PET-OMat-S (machine-learned potential) run on CdHg3Sb4As4 [R3m] (remark: doubtful: it relaxed to a cell whose proportions differ from the given one's by over 8%) finished: elastic constant C44 = 6.99 GPa, highest zone-centre vibration of the computed cell = 219.6 cm⁻¹, energy of mixing from HgSbAs and CdSbAs in the R3m structure = 10.20 meV/atom, Poisson's ratio (Hill average) = 0.274, longitudinal speed of sound in a polycrystal = 2.040 km/s, transverse speed of sound in a polycrystal = 1.138 km/s
mBEEF run on Li2TiTeO6 [Fm-3m] (remark: doubtful) finished: hole mass (harmonic mean over directions) = 1.409 m_e
GGA-PBEsol run on GaAl4Sb5 [I-4m2] finished: hole mass (harmonic mean over directions) = 0.146 m_e, shear modulus (Hill average) = 29.46 GPa, Young's modulus (Hill average) = 74.66 GPa, elastic constant C11 = 98.13 GPa, elastic constant C12 = 22.47 GPa
PET-OMat-S (machine-learned potential) run on LaAgAu3 [Imm2] finished: energy of formation = -0.53 eV/atom
HSE run on InSn3C3N [Pm] finished: mean distance from the In site to its 4 nearest neighbours = 2.221 Å
HSE run on Ba4Po3S [Pm-3m] finished: calculated band gap = 2.24 eV
GGA-PBEsol run on Hf2W2CN2 [Imm2] finished: volume = 11.9 Å³/atom
GGA-PBEsol run on GdOH [P4/nmm] (remark: doubtful) finished: hole mass (harmonic mean over directions) = 1.162 m_e